Calculations on one Nb atom on unsupported monolayer h-BN with one missing N atom (at the transition state for passing through) with r²SCAN+rVV10 yield a deformation energy of the sheet of 6.88 eV. With r²SCAN+rVV10, we obtain for single In atom on freestanding pristine monolayer ZrS2 in the 1T phase (at the transition state for passing through) a deformation energy of the sheet of 3.89 eV.